Calculated properties

Formula & System & Theory & Remark & Result \\
\hline
Ga vacancy with added H near the interface of amorphous SiO2 on amorphous InGaZnO4 (model 2) & distance from interface 1 into the amorphous InGaZnO4: 2.4 Å & DFT (r2SCAN) & one site in one model; includes a wider rearrangement of the stack; not checked against measurements & H binding energy at fixed charge state q = -2 (free-atom reference, positive = bound) 4.55 eV; E_bind of H (isolated-atom reference, positive = stable against loss of the atom), E_F at the amorphous InGaZnO4 VBM 4.76 eV \\
a Ge dangling bond (backed by two Ge and one O) with added H near the interface of HfO2 on Ge(001) & 0.3 Å into the Ge from interface 2, the lower (001) face of Ge against HfO2 & HISS & one site in one model; a lower structure may be missing; not checked against measurements & H binding energy at fixed charge state q = 0 (free-atom reference, positive = bound) 3.16 eV; binding energy relative to an isolated H atom with the Fermi level at the Ge valence band maximum (positive = bound) 3.16 eV; E_b vs. free H atom (E_F at Ge midgap, positive if bound) 2.97 eV; binding energy E_b with respect to a free H atom (E_F at the Ge CBM, E_b > 0 if bound) 2.51 eV \\
O vacancy with added H near the amorphous HfO2/amorphous InGaZn4O7 interface & distance from interface 1 into the amorphous HfO2: 1.0 Å & DFT (r2SCAN) & one site in one model; the defect moves or rebonds away from this site; a lower structure may be missing; the passivant doesn't stay bonded at the defect; includes a wider rearrangement of the stack; its depth differs with its charge; not checked against measurements & E_bind of H (isolated-atom reference, positive = stable against loss of the atom), E_F at the amorphous InGaZn4O7 VBM 4.22 eV; binding energy of H relative to a free H atom (positive if bound), Fermi level at midgap of amorphous InGaZn4O7 3.56 eV; E_bind of H (isolated-atom reference, positive = stable against loss of the atom), E_F at the amorphous InGaZn4O7 CBM 2.90 eV \\
substitutional Sn on an Ga site with added H near the amorphous Al2O3/amorphous InGaZnO4 interface & distance from interface 1 into the amorphous InGaZnO4: 6.9 Å & DFT (r2SCAN) & one site in one model; includes a wider rearrangement of the stack; not checked against measurements & E_bind of H (isolated-atom reference, positive = stable against loss of the atom), E_F at the amorphous InGaZnO4 VBM 5.04 eV; binding energy of H relative to a free H atom (positive if bound), Fermi level at midgap of amorphous InGaZnO4 4.28 eV; E_bind of H (isolated-atom reference, positive = stable against loss of the atom), E_F at the amorphous InGaZnO4 CBM 3.53 eV \\
a Ge dangling bond (backed by three Ge) with added H near the interface of Al2O3 on Ge(001) & 0.3 Å into the Ge from interface 1, the upper (001) face of Ge against Al2O3 & hybrid DFT (HSE06) & one site in one model; includes a wider rearrangement of the stack; a lower structure may be missing; not checked against measurements & binding energy relative to an isolated H atom with the Fermi level at the Ge valence band maximum (positive = bound) 1.25 eV; E_b vs. free H atom (E_F at Ge midgap, positive if bound) 1.58 eV; binding energy E_b with respect to a free H atom (E_F at the Ge CBM, E_b > 0 if bound) 1.92 eV \\
O vacancy with added H near the amorphous HfO2/amorphous InGaZnO4 interface & distance from interface 1 into the amorphous InGaZnO4: 2.4 Å & HISS & one site in one model; includes a wider rearrangement of the stack; not checked against measurements & H binding energy at fixed charge state q = +1 (free-atom reference, positive = bound) 2.86 eV \\
Si4O5N2 on Si(001) & Si dangling bond (backed by three Si, a model of the Pb1 centre) with added H near the interface, 1.1 Å into the Si from interface 2 & HISS & one site in one model; a lower structure may be missing; the same calculation in HSE06 missed its lab check & H binding energy at fixed charge state q = 0 (free-atom reference, positive = bound) 3.40 eV; binding energy relative to an isolated H atom with the Fermi level at the Si valence band maximum (positive = bound) 3.18 eV; E_b vs. free H atom (E_F at Si midgap, positive if bound) 3.40 eV; binding energy E_b with respect to a free H atom (E_F at the Si CBM, E_b > 0 if bound) 3.40 eV \\
Si dangling bond (backed by two Si and one O) with added H near the interface of HfO2/SiO2 on Si(001) & d = 0.5 Å into Si, interface 4: lower Si(001)/SiO2 & DFT (r2SCAN) & one site in one model; a lower structure may be missing; the same calculation in HSE06 missed its lab check & H binding energy at fixed charge state q = 0 (free-atom reference, positive = bound) 3.65 eV; binding energy relative to an isolated H atom with the Fermi level at the Si valence band maximum (positive = bound) 3.65 eV; E_b vs. free H atom (E_F at Si midgap, positive if bound) 3.65 eV; binding energy E_b with respect to a free H atom (E_F at the Si CBM, E_b > 0 if bound) 3.65 eV \\
a Si dangling bond (backed by three O) with added H near the interface of SiO2 on Si(001) (model 2) & 2.6 Å into the amorphous SiO2 from interface 1 & DFT (r2SCAN) & one site in one model; a lower structure may be missing; the same calculation in HSE06 missed its lab check & H binding energy at fixed charge state q = 0 (free-atom reference, positive = bound) 4.26 eV; binding energy relative to an isolated H atom with the Fermi level at the Si valence band maximum (positive = bound) 4.26 eV; E_b vs. free H atom (E_F at Si midgap, positive if bound) 4.26 eV; binding energy E_b with respect to a free H atom (E_F at the Si CBM, E_b > 0 if bound) 4.26 eV \\
DB_As + H (As back-bonded to 2 Ga and 1 In) near the Al2O3/In0.5Ga0.5As(110) interface & d = 1.0 Å from interface 2 into In0.5Ga0.5As, lower In0.5Ga0.5As(110)/Al2O3 interface & DFT (r2SCAN) & one site in one model; a lower structure may be missing; not checked against measurements & H binding energy at fixed charge state q = -1 (free-atom reference, positive = bound) 1.12 eV; binding energy with respect to free atomic hydrogen (positive if favorable) for a Fermi level at the In0.5Ga0.5As valence band edge 2.26 eV; H removal energy referenced to the free atom at E_F = (E_c + E_v)/2 of In0.5Ga0.5As (positive if bound) 2.16 eV; energy gain on capture of a neutral H atom from vacuum (Fermi level at the In0.5Ga0.5As conduction-band minimum, positive if exothermic) 2.07 eV \\
an In vacancy with added H near the interface of amorphous HfO2 on amorphous In2O3 & 3.0 Å into the amorphous In2O3 from interface 1 & DFT (r2SCAN) & one site in one model; includes a wider rearrangement of the stack; not checked against measurements & H binding energy at fixed charge state q = +1 (free-atom reference, positive = bound) 4.04 eV; H binding energy at fixed charge state q = 0 (free-atom reference, positive = bound) 5.37 eV; H binding energy at fixed charge state q = -1 (free-atom reference, positive = bound) 5.86 eV; H binding energy at fixed charge state q = -2 (free-atom reference, positive = bound) 7.29 eV; E_bind of H (isolated-atom reference, positive = stable against loss of the atom), E_F at the amorphous In2O3 VBM 4.94 eV; binding energy of H relative to a free H atom (positive if bound), Fermi level at midgap of amorphous In2O3 5.55 eV \\
Ge dangling bond (backed by two O and one Ge) with added H near the interface of GeO2 on Ge(001) (model 2) & distance from interface 1 into the amorphous GeO2: 1.2 Å & HISS & one site in one model; a lower structure may be missing; not checked against measurements & H binding energy at fixed charge state q = 0 (free-atom reference, positive = bound) 3.37 eV; binding energy relative to an isolated H atom with the Fermi level at the Ge valence band maximum (positive = bound) 2.62 eV; E_b vs. free H atom (E_F at Ge midgap, positive if bound) 3.08 eV; binding energy E_b with respect to a free H atom (E_F at the Ge CBM, E_b > 0 if bound) 3.10 eV \\
substitutional Sn on an Zn site with added H near the amorphous Al2O3/amorphous InGaZn4O7 interface & distance from interface 1 into the amorphous InGaZn4O7: 2.3 Å & HISS & one site in one model; not checked against measurements & H binding energy at fixed charge state q = +2 (free-atom reference, positive = bound) 1.51 eV; E_bind of H (isolated-atom reference, positive = stable against loss of the atom), E_F at the amorphous InGaZn4O7 VBM 5.15 eV; binding energy of H relative to a free H atom (positive if bound), Fermi level at midgap of amorphous InGaZn4O7 3.46 eV; E_bind of H (isolated-atom reference, positive = stable against loss of the atom), E_F at the amorphous InGaZn4O7 CBM 2.23 eV \\
regular C-C bond with added H near the interface of SiO2 on the polar faces of 4H-SiC (model 4) & distance from interface 1 1.1 Å, within 4H-SiC, (0001) Si-face in contact with SiO2 & HISS & one site in one model; the passivant doesn't stay bonded at the defect; the defect moves or rebonds away from this site; not checked against measurements & H binding energy at fixed charge state q = 0 (free-atom reference, positive = bound) 1.59 eV; E_b vs. free H atom (E_F = E_v + E_g/2 in 4H-SiC, > 0 if bound) 1.59 eV \\
an O vacancy with added H near the interface of amorphous Al2O3 on amorphous In3GaZn2O8 & 5.2 Å into the amorphous Al2O3 from interface 1 & DFT (r2SCAN) & one site in one model; a nearby site is lower; a lower state of another sort isn't counted; a lower structure may be missing; the passivant doesn't stay bonded at the defect; includes a wider rearrangement of the stack; not checked against measurements & E_bind of H (isolated-atom reference, positive = stable against loss of the atom), E_F at the amorphous In3GaZn2O8 VBM 4.98 eV; binding energy of H relative to a free H atom (positive if bound), Fermi level at midgap of amorphous In3GaZn2O8 4.39 eV; E_bind of H (isolated-atom reference, positive = stable against loss of the atom), E_F at the amorphous In3GaZn2O8 CBM 3.80 eV \\
Ti on In's site with added H near the interface of amorphous HfO2 on amorphous In3GaZn2O8 & 3.1 Å into the amorphous In3GaZn2O8 from interface 1 & hybrid DFT (HSE06) & one site in one model; not checked against measurements & E_bind of H (isolated-atom reference, positive = stable against loss of the atom), E_F at the amorphous In3GaZn2O8 VBM 4.84 eV; binding energy of H relative to a free H atom (positive if bound), Fermi level at midgap of amorphous In3GaZn2O8 3.71 eV; E_bind of H (isolated-atom reference, positive = stable against loss of the atom), E_F at the amorphous In3GaZn2O8 CBM 2.58 eV \\